Simulation summary

According to DFT-HSE06, the Li5NBr2(010) surface (Immm) (14.9 Å thick) has a theoretical band gap of 2.07 eV. According to evGW@r²SCAN, Sb_Se (next to 1 Cd, 1 Mg and 2 Zn) in MgCdZn2Se4 (Cm) (substituted fraction x = 1/16) has a theoretical widest gap near the Fermi level of 1.124 eV and a theoretical gap between filled and empty levels of 0.962 eV. At the BEEF-vdW level, Nb4Se3S3 (Pm) shows a formation energy of -0.96 eV/atom. According to SCAN+rVV10, V_Cr^{0} in Cr4AlTe8 (F-43m) (calculated in a cell of 26 atoms) has a density of states within about 0.4 eV of the Fermi level of 0.363 states/eV per atom, a spin polarisation near the Fermi level of 20.25 %, a net spin moment of the cell of 17.18 μB and a largest spin moment on one atom of 3.295 μB. According to DFT-PBEsol, V_Se^{0} (next to 1 Mg and 3 Zn) in MgZn4Se5 (I-4) (30-atom host supercell, chemical potentials taken from the elemental phases) has a formation energy of 3.48 eV. At the MACE-MPA-0 (machine-learned potential) level, Y2ScCu3 (P4/mmm) shows a shear modulus (Hill average) of 37.09 GPa, a Young's modulus (Hill average) of 94.91 GPa, an elastic constant C11 of 106.0 GPa, an elastic constant C12 of 51.28 GPa, an elastic constant C13 of 50.05 GPa and an elastic constant C33 of 133.5 GPa. According to DFT-r2SCAN, Zn_Ag in HfZrAg (P4/nmm) (substituted fraction x = 1/8) has a substitution energy of -0.17 eV. At the DFT-HSE06 level, Cl_O in Ca6Mg2O (Fm-3m) (substituted fraction x = 1/4) shows a density of states within about 0.4 eV of the Fermi level of 0.586 states/eV per atom.